When unstrained CdSe (P63mc) is measured, the band gap is 1.75 eV (298 K). Calculations on wurtzite CdSe [P63mc] (+1% uniaxial strain along [1-100]) with evGW@r2SCAN yield a computed band gap of 1.63 eV. Calculations on Zn₄OS₃ [No. 215] with r2SCAN meta-GGA yield a computed band gap of 1.54 eV. With HSE06 hybrid DFT, we obtain for Si₄Ge₃Sn [No. 8] (biaxial ε∥ = -2%, (001) plane) (remark: doubtful) a computed band gap of 0.33 eV. As measured, unstrained ZnS (2H, P63mc) has a band gap of 3.91 eV (2 K, gap at Gamma). Calculations on 2H-ZnS (+6.75% shear deformation between [11̄00] and [0001]) with r2SCAN meta-GGA yield a computed band gap of 2.65 eV. Calculations on Al₄NPAs₂ [No. 111] (biaxial ε∥ = +2%, (001) plane) with MS2 yield a computed band gap of 0.40 eV. Calculations on In₂Al₃N₅ [No. 160] (+2% (0001) biaxial strain, out-of-plane dimension fixed) with HSE06 hybrid DFT yield a computed band gap of 2.07 eV. With HSE12s, we obtain for LaZnGa₂ [No. 166] a computed band gap of 0.00 eV. Calculations on TaZrVN₃ [No. 143] (constrained to the TaNbVN₃ lattice) with HISS+SOC yield a computed band gap of 0.00 eV. Calculations on Be₂Si₂PSb₃ [No. 5] with HSE06 hybrid DFT yield a computed band gap of 1.07 eV. As measured, unstrained Ta2O5 (phase not stated) has a band gap of 3.9 eV. Calculations on Ta₂O₅ [No. 59] (+2% strain along [001], no Poisson relaxation) with DSH yield a computed band gap of 5.24 eV. Calculations on NbW₃ [No. 131] with r2SCAN meta-GGA yield a computed band gap of 0.00 eV. With DFT-LDA, we obtain for Ge₅Si₃ [No. 115] a computed band gap of 0.35 eV. Calculations on L12 Pt₃Sn (biaxial ε∥ = +0.5%, (111) plane) with HISS+SOC yield a computed band gap of 0.00 eV. As measured, BiSI (Pnma) has an optical gap of 1.64 eV (optical absorption). Calculations on BiSI [No. 12] with DSH yield a computed band gap of 2.42 eV. With ωB97X, we obtain for LuZrTaO₆ [No. 102] a computed band gap of 10.28 eV. With HSE06 hybrid DFT, we obtain for Ga3Al2N4P [R3m] (+1% biaxial strain in the (10-10) plane) a computed band gap of 0.00 eV. With PBEsol+D3, we obtain for LiCa₂AgBr₆ [No. 146] (+4.5% [11̄00] uniaxial strain) a computed band gap of 3.42 eV. With vdW-DF2, we obtain for SrCa₃S₄ [No. 123] (+1.5% [110] uniaxial strain) a computed band gap of 2.58 eV. Calculations on ZnAlBO₄ [No. 82] (biaxial ε∥ = -0.8%, (001) plane) with DD-r2SCANH yield a computed band gap of 8.12 eV. Calculations on Ti2NbV2Fe [C2/m] with AM05 yield a computed band gap of 0.00 eV. With HSE06 hybrid DFT, we obtain for TlCuS [No. 129] a computed band gap of 0.66 eV. Calculations on Ca₃S₂Se [No. 164] (biaxial ε∥ = -3.6%, (101̄0) plane) with HLE16 yield a computed band gap of 2.91 eV. Calculations on Hf₃GaN₂ [No. 71] with vdW-DF3-opt2 yield a computed band gap of 0.00 eV. Calculations on AcLuTe₃ [No. 63] with DFT (PBEsol) yield a computed band gap of 0.00 eV.